First-principles data

| formula | symmetry | system | functional | remark | result |
|---|---|---|---|---|---|
| α-AlF₃(011̄2) at its sixfold-coordinated site | - | ligand transfer F* + AlCl(CH3)2 → CH3* + AlFCl(CH3), which hands CH3 to a top Al atom (originally bonded to 6 F; already with 1 CH3 in place of as many F), periodic surface cell, 1.92 nm² in area | r2SCAN+rVV10 | - | zero-point correction to the activation barrier (from the adsorbed state) -0.03 eV; zero-point correction to the transition-state energy (relative to the separated reactants) 0.01 eV; zero-point correction to the adsorption energy before reaction 0.04 eV |
| O-site C near the a-Al₂O₃/a-In₃GaZn₂O₈ interface | - | in the amorphous In₃GaZn₂O₈, 5.3 Å away from interface 1 | r2SCAN | one site in one model; shallow levels aren't counted; includes a wider rearrangement of the stack | stable charge across the gap of amorphous In3GaZn2O8 6 e |
| FeAl | Pm-3m | (100) surface, 17.0 Å slab, cut between atomic planes 1.42 Å apart, with Fe outermost on one side and Al on the other, reconstructed in a cell of 5.68 × 5.68 Å, on the side cut with Al outermost, for the outermost Al atom | r2SCAN | a lower, probably false magnetic state was set aside | Bader charge 1.51 e; shortest Al-Fe distance 2.345 Å |
| rhombohedral lanthanum aluminate | R3̄c | Ni-for-Al substitution, net magnetization 1 μB (q = 0), 2 μB (q = -1) | HSE06 | from an extrapolated curve; such barriers missed their lab check, and real ones can be far lower | classical capture barrier from the configuration-coordinate curves (hole capture at charge -1) 0.04 eV |